{"compound": "clean Si(001)-2×1", "system": "band of the Ge-P stretch of PH2 bonded to Ge (one mode per cell) at the reacting site after the step PH3(g) → PH2* + H* (at the two atoms of one dimer (bare Ge and bare Ge)), 2.4 nm² cell", "method": "r²SCAN+rVV10", "remark": "not checked against measurements; this method's intensities are noisy on Si and Ge, and weak ones by twofold or more; the product may have lower forms", "IIR per cell (E ⊥ surface) [km/mol]": 0.9}
{"compound": "(101) surface of α-cristobalite SiO2 with 4.9 Q³ silanols/nm²", "system": "band of the symmetric C-H stretch of CH2 bonded to C and Si (one mode per cell) at the reacting site after the step O-H* + Si(nPr)Cl3 → O-Si(nPr)Cl2* + HCl, cell area 1.6 nm²", "method": "PBEsol", "remark": "not checked against measurements; the product may have lower forms", "IIR per cell (E ⊥ surface) [km/mol]": 0.1}